According to rev-vdW-DF2 + harmonic transition-state theory, O out-diffusion at the Rh(111) surface (the most weakly bound atom of an adsorbed layer of 10.6 O atoms/nm² (6 per cell), with the others left on the surface, from its most stable site up to 2.15 Å deep to that on the surface) (remark: not checked against measurements; the saddle leads to a state with a displaced host atom) has a log₁₀(k/s⁻¹) at 200 °C of 8.5, a log₁₀(k/s⁻¹) at 300 °C of 9.3 and a log₁₀(k/s⁻¹) at 400 °C of 9.9.
According to RPBE + harmonic transition-state theory on rescaled rev-vdW-DF2 geometries and vibrations, indiffusion of atomic carbon at the aluminum/scandium-terminated Al3Sc(111) surface (1.1 C atoms/nm², from its most stable site up to 2.15 Å deep to that 2.15 to 4.3 Å deep) (remark: not checked against measurements) has a log₁₀(k/s⁻¹) at 200 °C of -7.1, a log₁₀(k/s⁻¹) at 300 °C of -3.6 and a log₁₀(k/s⁻¹) at 400 °C of -1.1.
At the r2SCAN+rVV10 + harmonic transition-state theory on rescaled rev-vdW-DF2 geometries and vibrations level, N out-diffusion at the Mo(110) surface (the most weakly bound atom of an adsorbed layer of 10.7 N atoms/nm² (6 per cell), with the others left on the surface, from its most stable site 2.15 to 4.3 Å deep to that up to 2.15 Å deep) (remark: not checked against measurements; a whole plane shifted sideways, so it may depend on the slab's size) shows a log₁₀(k/s⁻¹) at 200 °C of 1.6, a log₁₀(k/s⁻¹) at 300 °C of 3.6 and a log₁₀(k/s⁻¹) at 400 °C of 5.0.
According to transition-state theory on CCSD(T)//PBE0-D3(BJ) with Lindemann falloff, the gas-phase reaction Al(C2H5)2Cp → AlH(C2H5)Cp + C2H4 (remark: the same calculation in ωB97M-V missed its lab check on main-group rates) has a log10(k/s⁻¹) at 300 °C and 100 Pa N2 of -2.2.
According to rev-vdW-DF2 + harmonic transition-state theory, inward diffusion of O at the Al/Rh-terminated RhAl(110) surface (the most weakly bound atom of an adsorbed layer of 5.3 O atoms/nm² (4 per cell), with the others left on the surface, from its most stable site on the surface to that up to 2.15 Å deep) (remark: not checked against measurements) has a log₁₀(k/s⁻¹) at 200 °C of -11.2, a log₁₀(k/s⁻¹) at 300 °C of -7.0 and a log₁₀(k/s⁻¹) at 400 °C of -4.1.
At the transition-state theory on ωB97M(2)//PBE0-D3(BJ) with Lindemann falloff level, the gas-phase reaction AlH2Br → AlH + HBr (remark: the same calculation in ωB97M-V missed its lab check on main-group rates) shows a log10(k/s⁻¹) at 300 °C and 100 Pa N2 of -14.8.
At the BEEF-vdW + harmonic transition-state theory on rescaled rev-vdW-DF2 geometries and vibrations level, N out-diffusion at the Ru(0001) surface (1.7 N atoms/nm², from its most stable site up to 2.15 Å deep to that on the surface) shows a log₁₀(k/s⁻¹) at 200 °C of 8.0, a log₁₀(k/s⁻¹) at 300 °C of 8.9 and a log₁₀(k/s⁻¹) at 400 °C of 9.5.
According to transition-state theory on r2SCAN+rVV10, the reaction Si-N + H2O → Si-OH + H-N of one molecule with one Si-N bond in non-crystalline Si4O5N2 (at one 1.73 Å bond picked as typical, with the attacked Si bonded to 2 O and 2 N, and the leaving N to 3 Si at angles of 131° and 131° to the bond) (remark: not checked against measurements; a learned potential made the glass; may be several orders of magnitude too high; rough, as the saddle's unstable mode wasn't resolved; the attacked bond doesn't fully break; a higher saddle may lie on the way; no tunnelling or back reaction) has a base-10 logarithm of the unimolecular rate constant in s⁻¹ for reaction of the pre-reactive complex at 25 °C of -21.7 and a log10 of the reaction rate per bond in s⁻¹ at 25 °C, in equilibrium with the gas at 1 bar of -21.7.
At the transition-state theory on CCSD(T)//PBE0-D3(BJ) with Lindemann falloff level, the gas-phase reaction AlH2(dmap) → AlH(CH3N(CH2)CH2CH(CH3)O) + H2 (dmap: 1-dimethylamino-2-propoxide) (remark: the same calculation in ωB97M-V missed its lab check on main-group rates) shows a log10(k/s⁻¹) at 300 °C and 100 Pa N2 of -8.5.
According to transition-state theory on ωB97M(2)//PBE0-D3(BJ) with Lindemann falloff, the gas-phase reaction Ta(N(CH3)2)5 → Ta(CH3NCH2)(N(CH3)2)3 + HN(CH3)2 (remark: the same calculation in ωB97M-V missed its lab check on main-group rates) has a log10(k/s⁻¹) at 300 °C and 100 Pa N2 of 0.7.
According to rev-vdW-DF2 + harmonic transition-state theory, outward diffusion of O at the Al-terminated Al3Ti(110) surface (1.4 O atoms/nm², from its most stable site 2.15 to 5 Å deep to that up to 2.15 Å deep) (remark: not checked against measurements) has a log₁₀(k/s⁻¹) at 200 °C of 10.4, a log₁₀(k/s⁻¹) at 300 °C of 10.8 and a log₁₀(k/s⁻¹) at 400 °C of 11.0.
According to transition-state theory on r2SCAN-D4//ωB97M-V with Lindemann falloff, the gas-phase reaction Si(CH3)3(OC(CF3)(CHC(CF3)(O))) → Hhfac + Si(CH2)(CH3)2 (Hhfac: hexafluoroacetylacetone (enol)) (remark: the same calculation in ωB97M-V missed its lab check on main-group rates; the saddle lies below the separated products) has a log10(k/s⁻¹) at 300 °C and 100 Pa N2 of -12.0.
At the RPBE + harmonic transition-state theory on rescaled rev-vdW-DF2 geometries and vibrations level, inward diffusion of H at the ferromagnetic Co(0001) surface (2.1 H atoms/nm², from its most stable site on the surface to that up to 2.15 Å deep, no tunneling) shows a log₁₀(k/s⁻¹) at 200 °C of 2.9, a log₁₀(k/s⁻¹) at 300 °C of 4.7 and a log₁₀(k/s⁻¹) at 400 °C of 5.9.
At the transition-state theory on r2SCAN+rVV10 level, the reaction Si-N + HCl → Si-Cl + H-N of one molecule with one Si-N bond in H-containing amorphous SiOCN (11 at.% H, simulated as Si40O40N18C10H14) (at one 1.69 Å bond picked for a low transition state, with the attacked Si bonded to 2 O and 2 N, and the leaving N to 1 H and 2 Si at angles of 117° and 135° to the bond) (remark: not checked against measurements; the glass is a bond-switching model; may be several orders of magnitude too high; the highest of 2 saddles; the attacked bond doesn't fully break; a higher saddle may lie on the way; no tunnelling or back reaction) shows a base-10 logarithm of the unimolecular rate constant in s⁻¹ for reaction of the pre-reactive complex at 25 °C of -3.2 and a log10 of the reaction rate per bond in s⁻¹ at 25 °C, in equilibrium with the gas at 1 bar of -3.2.
At the transition-state theory on r2SCAN+rVV10 level, the reaction Ti-O + NH3 → Ti-NH2 + H-O of one molecule with one Ti-O bond in amorphous TiO2 (at one 2.02 Å bond picked as typical, with the attacked Ti bonded to 6 O, and the leaving O to 3 Ti at angles of 109° and 129° to the bond) (remark: not checked against measurements; a learned potential made the glass; other bonds change too; may be several orders of magnitude too high; the search is unsure in glasses with a metal; rough, as the saddle's unstable mode wasn't resolved; the attacked bond doesn't fully break; no tunnelling or back reaction) shows a base-10 logarithm of the unimolecular rate constant in s⁻¹ for reaction of the pre-reactive complex at 25 °C of -0.7 and a log10 of the reaction rate per bond in s⁻¹ at 25 °C, in equilibrium with the gas at 1 bar of -36.5.
According to RPBE + harmonic transition-state theory on rescaled rev-vdW-DF2 geometries and vibrations, N out-diffusion at the Ta(110) surface (1.6 N atoms/nm², from its most stable site 2.15 to 4.3 Å deep to that up to 2.15 Å deep) has a log₁₀(k/s⁻¹) at 200 °C of -6.5, a log₁₀(k/s⁻¹) at 300 °C of -3.1 and a log₁₀(k/s⁻¹) at 400 °C of -0.7.